Computed values

Formula; Symmetry; Method; Result
PtAsS; P2₁3, no. 198; r²SCAN; "interband imaginary permittivity ε″ at 3 eV 13; interband imaginary permittivity ε″ at 5 eV 11"
Sc₂Zn₆Sn₃; P-62m, no. 189; r²SCAN; "rigidity modulus 26.8 GPa; elastic modulus 71.9 GPa; negative ratio of transverse to axial strain 0.34; density 6.53 g/cm³; bulk modulus of elasticity 75.0 GPa; universal anisotropy 0.72"
Y₂BC; C2/m, no. 12; r²SCAN+rVV10; cell volume per atom 18.9 Å3/atom
La₆Ir₂AuTe₃; C2/m, no. 12; r²SCAN+rVV10; "5d-projected local density of states at the Fermi level per eV per lanthanum atom 0.85; 4f-projected local density of states at the Fermi level per eV per lanthanum atom 0.090; 5d-projected local density of states at the Fermi level per eV per iridium atom 0.11; 5d-projected local density of states at the Fermi level per eV per gold atom 0.027; 5s-projected local density of states at the Fermi level per eV per tellurium atom 0.012; 5p-projected local density of states at the Fermi level per eV per tellurium atom 0.20"
YMn₂CP; Cmcm, no. 63; r²SCAN; "4d-projected local density of states at the Fermi level per eV per yttrium atom 0.15; 3d-projected local density of states at the Fermi level per eV per manganese atom 0.33; 2p-projected local density of states at the Fermi level per eV per carbon atom 0.031; 3p-projected local density of states at the Fermi level per eV per phosphorus atom 0.025"
HfNi₄Zn; F-43m, no. 216; r²SCAN; B_0 194 GPa
MnAl₂; Cmcm, no. 63; r²SCAN; "volume dependence of the magnetic moment, ∂ln m/∂ln V 1.30; bulk modulus of elasticity 101 GPa"
La₃InS₆; P2₁2₁2, no. 18; HSE06; calculated E_g 1.82 eV
Ac3ScRh2O9; P-3m1; r²SCAN; "nearest-neighbour Rh–O distance 1.98 angstrom; nearest-neighbour Sc–O distance 2.03 angstrom; nearest-neighbour Ac–O distance 2.77 angstrom"
TaCoCuAl; F-43m, no. 216; r²SCAN; "real dielectric function ε_1(633 nm) 8.4; ε_2 at 633 nm 28"
Au₅Zn₅Al; P-1, no. 2; r²SCAN; worst-axis ρ_0λ 18.9 ×10⁻¹⁶ Ω m²
Mg2Pd8Bi; Immm; r²SCAN; cell volume per atom 16.7 Å3/atom